Computed values

Within rev-vdW-DF2, the reaction CH3C(O)CHC(CH2)O* → CH3C(O)CHCCH2* + O* on Si-terminated IrSi(011) (axes b < a < c) precovered with 2.5 OH per nm² (1.57 nm² surface supercell) is found to have a stretched C-O bond length in the TS geometry (bond breaking) of 2.37 angstrom, an imaginary frequency of the transition state (magnitude, rigid slab) of 200 cm⁻¹, a q_Bader(ads) at the TS of -2.45 e and a ZPE(TS) − ZPE(reactant state) of -0.09 eV.
Within rev-vdW-DF2, *CH2CHCH2O → *CH2CHCH2 + *O over Ni(111) is found to have a stretched C-O bond length in the TS geometry (bond breaking) of 1.95 angstrom, an imaginary frequency of the transition state (magnitude, rigid slab) of 407 cm⁻¹, a q_Bader(ads) at the TS of -0.88 e and a ZPE(TS) − ZPE(reactant state) of -0.08 eV.
Within rev-vdW-DF2, the reaction HCOOH* → HCO* + OH* on Ir(111) precovered with 3.1 acac per nm² (1.61 nm² cell, acac: acetylacetonate) (remark: the layer has a lower arrangement that the search missed; counts from the reactant's rearranged layer; the top may be too high, as its layer is in a higher form than the reactant's; the search may have missed a lower arrangement of the layer) is found to have a stretched C-O bond length in the TS geometry (bond breaking) of 1.85 angstrom, an imaginary frequency of the transition state (magnitude, rigid slab) of 252 cm⁻¹, a q_Bader(ads) at the TS of -0.68 e and a ZPE(TS) − ZPE(reactant state) of -0.04 eV.
the reaction HCOOH* → HCO* + OH* on Mo(321) precovered with 10.8 F per nm² (1.11 nm² cell) was studied in rev-vdW-DF2, where its stretched C-O bond length in the TS geometry (bond breaking) equals 1.85 angstrom, its imaginary frequency of the transition state (magnitude, rigid slab) equals 312 cm⁻¹, its q_Bader(ads) at the TS equals -1.05 e and its ZPE(TS) − ZPE(reactant state) equals -0.09 eV.
Within rev-vdW-DF2, the elementary step HCHO* → CH2* + O* on C2H5-covered Ru(0001) with 5.9 preadsorbed C2H5 per nm² (1.02 nm² surface supercell) is found to have a stretched C-O bond length in the TS geometry (bond breaking) of 1.94 angstrom, an imaginary frequency of the transition state (magnitude, rigid slab) of 503 cm⁻¹, a q_Bader(ads) at the TS of -0.92 e and a ZPE(TS) − ZPE(reactant state) of -0.08 eV.
the reaction CO* → C* + O* on Ni-terminated δ-Ni2Si(100) (axes b < a < c) precovered with 5.7 CO per nm² (1.05 nm² surface supercell) was studied in rev-vdW-DF2, where its stretched C-O bond length in the TS geometry (bond breaking) equals 1.98 angstrom, its imaginary frequency of the transition state (magnitude, rigid slab) equals 246 cm⁻¹, its q_Bader(ads) at the TS equals -2.11 e and its ZPE(TS) − ZPE(reactant state) equals -0.05 eV.